First-principles data

Formula, Symmetry, Case, Method, Remark, Result
AlAsSnSe, P3m1, -, r2SCAN+D3(BJ), -, formation energy -0.42 eV/atom
monoclinic copper germanium sulphide, -, +0.5% (010) biaxial strain, PBEsol, -, lowest optical phonon at the zone centre (negative if imaginary) 66.95 cm⁻¹
tetragonal Sr3Sc2O6, "I4/mmm, no. 139", -, PBEsol, -, bulk modulus 112 GPa
Pt4Cu, I4/mmm, -, PET-OMat-S (machine-learned potential), -, elastic constant C44 72.68 GPa; Poisson's ratio (Hill average) 0.378; longitudinal speed of sound in a polycrystal 3.922 km/s; transverse speed of sound in a polycrystal 1.735 km/s; elastic Debye temperature 237.1 K
CsCaP, P4/nmm, +0.5% biaxial strain in the (001) plane, optB88-vdW, -, "energy relative to the unstrained cell 0.274 meV/atom; mean in-plane stress, positive in tension 0.242 GPa"
tetragonal Nb2Zn, "P4/nmm, no. 129", -, PBEsol, without LO-TO splitting, highest zone-center phonon 213 cm-1
tetragonal Sr3Ga2S6, "I4/mmm, no. 139", -, SevenNet-0 (machine-learned potential), -, volume 24.2 Å³/atom
Zn3NF3, Pm-3m, -, PBEsol, -, volume 10.9 Å³/atom
monoclinic BaZrAs2O8, "C2/m, no. 12", -, HSE06, -, lattice constant a 8.758 Å; lattice constant b 5.580 Å; lattice constant c 8.007 Å; density 4.302 g/cm³; mean distance to the nearest neighbour 1.795 Å; β of the conventional cell 92.56 °
tetragonal Na2ZnSiS4, "I-4, no. 82", -, optB88-vdW, -, formation energy -1.12 eV/atom
tetragonal Rb2Mg2AsBi, "P4mm, no. 99", -, r2SCAN, without LO-TO splitting, highest zone-center phonon 267 cm-1
LaInGa, P3m1, -, HSE06, -, formation energy -0.70 eV/atom
tetragonal VNi, "P4/mmm, no. 123", -, r2SCAN, without LO-TO splitting, highest zone-center phonon 287 cm-1
rock-salt HfN, Fm-3m, -, r2SCAN, -, density of states within about 0.4 eV of the Fermi level 0.290 states/eV per atom; highest zone-centre vibration of the computed cell 500.9 cm⁻¹
palmierite-type Ba3Nb2O8, R-3m, -, TASK, -, computed smallest direct gap 6.176 eV
tetragonal barium plumbate, -, +1% (100) biaxial strain, PBEsol, without LO-TO splitting, highest zone-center phonon 582 cm-1
tetragonal Pt2AuCu, "P4/mmm, no. 123", -, PBEsol, -, formation energy -0.01 eV/atom
orthorhombic ordered In0.25Ga0.75Sb0.75As0.25, "Pmm2, no. 25", -, TASK, -, computed band gap 0.22 eV
orthorhombic InTeS, "Cmcm, no. 63", at 3 gigapascals, HSE06, -, lowest optical phonon at the zone centre (negative if imaginary) -28.68 cm⁻¹
tetragonal ordered InP0.8Sb0.2, "I-4m2, no. 119", -2% (001) biaxial strain, r2SCAN, -, lowest optical phonon at the zone centre (negative if imaginary) 36.97 cm⁻¹
tetragonal CuAlSnSe4, "I-4, no. 82", -, AM05, without LO-TO splitting, highest zone-center phonon 355 cm-1
monoclinic strontium metaplumbate, "C2/m, no. 12", -, PBEsol, doubtful, mean electronic relative permittivity 5.175; long-wavelength refractive index (mean over directions) 2.275
trigonal In2GaN2As, "P3m1, no. 156", -, r2SCAN, -, formation energy 0.06 eV/atom
MnFe2Si, Fm-3m, -1.6% biaxial strain in the (110) plane, PBEsol, -, lowest optical phonon at the zone centre (negative if imaginary) 255.7 cm⁻¹